Computed values

Formula	Symmetry	Case	Theory	Remark	Result
Hg₂Cu₃S₃Te₂	R3m, #160	-	r2SCAN+D3(BJ)-ATM	-	cell volume per atom 22.7 Å³/atom
Ca₂ScO₃Cl	P4/nmm, #129	-	PBEsol	-	ΔHf -3.07 eV/atom
Sn2GeSi	P-6m2	-	HSE06	-	ΔHf 0.09 eV/atom
FeGa₂Te₄	P4̄2m, #111	under uniaxial strain of -2.4% in the [001] direction	PBEsol	not the ground state	cell volume per atom 28.9 Å³/atom
SnGeSi₄	P3m1, #156	-	r2SCAN	-	electronic DOS in a window of about ±0.4 eV centered on the Fermi energy 0.066 states/eV per atom; shear modulus (VRH average) 51.42 GPa; E_VRH 126.5 GPa; elastic stiffness c11 149.0 GPa; elastic stiffness c12 47.34 GPa; elastic stiffness c13 34.66 GPa
K₃Sr₃P₂Sb	P6̄2m, #189	-	PET-OMAD-S (machine-learned potential)	without LO-TO splitting	top zone-centre optical mode 205 cm^-1
K₃ScNb₂O₈	P3̄m1, #164	-	HSE06+BSE	-	Eb (lowest direct exciton) 1.317 eV; first bright exciton energy EX 4.470 eV; BSE refractive index at 589 nm 1.939
Sc₃CPb	Pm3̄m, #221	using the Sc₃BPb cell parameters	AM05	-	electronic DOS in a window of about ±0.2 eV centered on the Fermi energy 0.554 states/eV per atom
Ta5W	Cmmm	-	r2SCAN	-	cell volume per atom 17.6 Å³/atom
L12 NbZn3	Pm-3m	-	MACE-MPA-0 (machine-learned potential)	-	ΔHf -0.17 eV/atom
La₂AlPtGe₂	Pc, #7	-	PBEsol	-	ΔHf -0.89 eV/atom
CaCu₂SiS₄	I4̄2m, #121	-	optB88-vdW	-	direction-averaged hole mass mh (harmonic mean) 0.836 m_0
Mg₂Y₂Cu₂AsP₃	Cm, #8	-	MACE-MPA-0 (machine-learned potential)	-	ΔHf -0.88 eV/atom
CsTlIn₂I₄	P2/m, #10	under uniaxial strain of -0.5% in the [010] direction	HSE06	-	calculated min. direct gap 2.752 eV
ZrZnIn	P6₃/mmc, #194	-	r2SCAN	doubtful	Drude ħω_p (ab-plane component) 3.316 eV
AgZn₂AlS₃O	Cm, #8	-	PBEsol	-	shear modulus (VRH average) 27.09 GPa; E_VRH 73.21 GPa; maximum zone-centre vibrational frequency of the computational cell 670.0 cm^-1; formation energy referenced to the I4̄2m phases of AgZn₂AlS₄ and AgZn₂AlO₄ 35.58 meV atom⁻¹; VRH Poisson's ratio 0.351; speed of sound (longitudinal, polycrystalline) 5.163 km/s
SrMg₅	P6/mmm, #191	using the SrIn₅ cell parameters	mBEEF	-	calculated Eg 0.00 eV
BaNb₂O₆	C2/m, #12	-	G0W0+BSE	-	Eb (lowest direct exciton) 1.000 eV; BSE refractive index at 589 nm 2.048
Ga₂Al₃As₃Sb₂	Imm2, #44	(001) in-plane biaxial strain of +1.5%	DSH	-	calculated Eg 1.47 eV
NiAl₅	I4/mcm, #140	-	r2SCAN+rVV10	-	electronic DOS in a window of about ±0.4 eV centered on the Fermi energy 0.265 states/eV per atom
LiCaYF₆	P3, #143	-	HSE06	-	calculated Eg 10.32 eV
Cs₆H₄IBr	C2/m, #12	-	HSE06	-	ΔHf -0.72 eV/atom
BiAsTe₂S	P2/m, #10	-	r2SCAN+D3(BJ)	-	CBM effective mass 0.11 m_0
SrCuIn₃	I4mm, #107	-	HSEsol	-	electronic DOS in a window of about ±0.2 eV centered on the Fermi energy 0.348 states/eV per atom